First-principles data

We ran GGA-PBEsol on GeHf3O8 in C2 and found that its theoretical smallest direct gap is 4.628 eV.
When H4NF in P6_3mc (-0.5% biaxial strain in the (0001) plane) is calculated with HSE06@PBE, the theoretical smallest direct gap is 8.516 eV.
We ran HSE on ScGe2SbTe5 in P3m1 and found that its theoretical smallest direct gap is 0.665 eV.
When CdNaAgSnSe4 in C2 (at 2 GPa) is calculated with HSE06@PBE, the theoretical smallest direct gap is 1.363 eV.
When cubic CsSnBr3 is calculated with HSE, the theoretical smallest direct gap is 0.916 eV.
We ran HSE06@PBE on Ge3Si3N8 in R3 (-0.8% biaxial strain in the (0001) plane) and found that its theoretical smallest direct gap is 4.952 eV.
When Cu2H2OS in Pm is calculated with HSE, the theoretical smallest direct gap is 1.419 eV.
When 6H-ZnS (-1.5% biaxial strain in the (0001) plane) is calculated with HSE06@PBE, the theoretical smallest direct gap is 3.235 eV. In experiments on unstrained ZnS (6H, P63mc), the band gap is 3.84 eV.